Calculated properties

With DFT-r2SCAN, we obtain for Y2CTe in R-3m a plasma frequency of 1.47 eV, a rms Fermi velocity of 4.80 ×10⁵ m/s, a resistivity times mean free path of 112 ×10⁻¹⁶ Ω m², a lowest plasma frequency of 1.18 eV, a highest plasma frequency of 1.60 eV and a resistivity times mean free path along best axis of 97.7 ×10⁻¹⁶ Ω m².